| compound | space group | system | method | remark | result |
|---|---|---|---|---|---|
| bixbyite In2O3 | Ia-3 | Ir on In's site, on the In site with 6 O neighbours at a mean 2.18 Å, net spin 2 μB at charge +2 and 1 μB at charge +1 | r2SCAN + one-dimensional multiphonon theory with HSE06 coupling | from an extrapolated curve; other routes probably dominate; such values missed their lab check badly, and real capture can be far faster | direct multiphonon electron capture cross-section at 300 K, charge state +2 8.8e-15 cm² |
| hydroxylated α-Al$_{2}$O$_{3}$(1-102) substrate with 4.1 × 10¹⁴ terminal and 4.1 × 10¹⁴ bridging OH groups per cm² | - | S atom (bonded to H and C, and to Al of the surface; accepting an H bond from O, donating an H bond to O) of intact adsorbed EtSH, at a coverage of 0.82/nm² | HSE06 ΔSCF on r2SCAN+rVV10 geometries | not checked against measurements; at best metastable, as a reacted form is lower | S 2p3/2 binding energy shift vs. S bound to H and C in gaseous EtSH -1.34 eV |
| reaction Mo(CH2CHCH2)Cp(CO)2* → Mo(CH2CHCH2)(CO)2* + (Cp)* on Mo(321) precovered with 10.8 O per nm² | - | lateral cell area: 1.67 nm² | rev-vdW-DF2 | this method missed its lab check on clean surfaces' barriers; the barrier may be far too high, as the path may not begin at the reactant's lowest pose; the layer rearranges into a higher form than its reference, and a lower one may exist; the path may rise further; any barrier to entering the layer is left out; only an estimate, as no saddle converged | transition-state energy relative to the gas-phase reactant 0.22 eV |
| Ni(EtCp) adsorbed on Al-terminated NiAl(100) | - | - | optB88-vdW//rev-vdW-DF2 | the same calculation in rev-vdW-DF2 missed its lab check | formation energy relative to Ni(s), CH$_{4}$(g) and H$_{2}$(g) 4.47 eV |
| Nb$_{4}$N$_{3}$ | I4/mmm | H trapped at a vacancy of Nb, energetically preferred Nb site, 5 Nb in the coordination shell of H | r2SCAN+rVV10 on rescaled r2SCAN geometries | not checked against measurements | ZPE-uncorrected E$_{bind}$(H_i–vacancy) with attraction taken as positive 0.21 eV; vacancy trap binding energy for the hydrogen interstitial (attraction positive, r2SCAN ZPVE included) 0.22 eV |
| β-trisilicon tetranitride | - | Ir interstitial ($\mathrm{Ir_{i}}$), charge 0, spin 1/2, about C1 symmetry, nucleus: Ir with 3 N at 2.23 to 2.43 Å and 1 Si at 2.34 Å, part of the defect and with the most spin | DD-PBE0 on HSE06 geometries | transition-metal guests' couplings missed their lab check; the orbital term is left out, and may be large; the isotropic part lacks core polarization | anisotropic ¹⁹³Ir hyperfine constant b (A∥ = a + 2b) -14.5 MHz |
| amorphous In-Ga-Zn oxide (In:Ga:Zn = 3:2:1) | - | O atom (bonded to 3 In and 1 Zn at 2.02 to 2.38 Å), defect-free, quenched sample 7 | LAK on r2SCAN geometries | such values missed their lab check; a learned potential made the glass | ¹⁷O NMR quadrupolar coupling parameter C_Q 3.52 MHz |
| SiH(OH)$_{2}$-GeH$_{3}$ + NH$_{4}$⁺/F⁻ (aqueous Si–Ge cleavage, SiGe cluster model) | - | associative reaction path, 1 M etchant as a preformed complex, 3 added explicit waters | ωB97M-V/C-PCM//B3LYP-D4 | this method missed its lab check | product-complex free energy at 25 °C, referenced to the free reactants -77.1 kJ mol⁻¹ |